Calculated properties

Crystal  Space group  System  Theory  Remark  Top optical phonon [cm⁻¹]
LiYSn2  I4/mmm  -  HSE  without LO-TO splitting  270
BaRu2C2  I4/mmm  on the lattice of BaFe2C2  HSE  without LO-TO splitting  602
orthorhombic PbS2Zn  Pmn2_1, no. 31  -  SevenNet-l3i5 (machine-learned potential)  without LO-TO splitting  302
orthorhombic ordered Mg0.2Cd0.4Zn0.4S  Imm2, no. 44  +0.5% (001) biaxial strain  r²SCAN  without LO-TO splitting  386
trigonal Ge5Sn  P3m1, no. 156  4.5 GPa  LDA  without LO-TO splitting  301
tetragonal Rh3Ti5  P4/mmm, no. 123  -  GGA-PBEsol  without LO-TO splitting  317
Heusler alloy GeRu2Ti  -  +1.8% shear, axes [110] and [001]  PET-MAD-S 1.6 (machine-learned potential)  without LO-TO splitting  237
stannite CdCu2S4Sn  -  uniaxial strain ∥ [001]: +2.4%, transverse dimensions constant  r²SCAN  without LO-TO splitting  334
tetragonal CdKO2Rb  I4mm, no. 107  -  GGA-PBEsol  without LO-TO splitting  630
rhombohedral ordered Ba0.5Sr0.5SeO3  R-3, no. 148  -  GGA-PBEsol  without LO-TO splitting  768
CY2 electride  -  -0.8% (0001) biaxial strain  GGA-PBEsol  without LO-TO splitting  406
Mo3Pb  Pm-3n  -  HSE  without LO-TO splitting  220
trigonal CaCo2Ge2Y  P-3m1, no. 164  -  HSEsol  without LO-TO splitting  250
rhombohedral ordered In0.5Ga2.5BSb4  R3m, no. 160  ε_[11-20] = -3%, uniaxial  r²SCAN  without LO-TO splitting  545
cubic Ag5Ca  F-43m, no. 216  -  MACE-MPA-0 (machine-learned potential)  without LO-TO splitting  207
cubic NNi3Sn  Pm-3m, no. 221  -  r²SCAN  without LO-TO splitting  509